DFT results

| formula | space group | system | functional | remark | formation energy [eV per atom] | experimental value |
|---|---|---|---|---|---|---|
| Si2N2O | Cmc21 | - | r2SCAN+rVV10 | - | -1.87 | formation enthalpy = -887.5 kJ/mol, or -1.84 eV/atom (sinoite, 298.15 K) |
| Co2Cu | I4/mmm | - | SevenNet-l3i5 (machine-learned potential) | - | 0.04 | - |
| ordered WS0.5SeTe0.5 | Cm | nanosheet, layer count 1 | PET-OMat-S (machine-learned potential) | doubtful: it includes the strain energy of another functional's geometry | -0.48 | - |
| brookite TiO2 | Pbca | - | DFT (LDA) | - | -3.40 | formation enthalpy = -941.8 kJ/mol, or -3.254 eV/atom (brookite, 298 K) |
| ordered NiGe0.625Si0.375 | Pm | - | DFT (PBE) | - | -0.37 | - |
| Zr4TiC5 | C2/m | - | PW91 | doubtful: it includes the strain energy of another functional's geometry | -0.95 | - |
| rock-salt stannous selenide | - | - | SCAN | - | -0.37 | SnSe (Pnma): formation enthalpy = -88.7 kJ/mol (298.15 K) |
| chromium(III) nitride (CrN) | P-6m2 | - | DFT (PBEsol) | - | -0.76 | CrN (Fm-3m): formation enthalpy = -123.1 kJ/mol (298 K) |
| Li2MgC2O6 | R-3 | - | DFT (PBE) | - | -1.98 | - |
| Ni6Cd2HgPb3 | P-6m2 | - | DFT (PBE) | - | 0.05 | - |
| TaNbP2 | Pc | - | DFT (r2SCAN) | - | -1.06 | - |
| Cd6SeS5 | P31m | - | DFT (PBEsol) | - | -0.63 | - |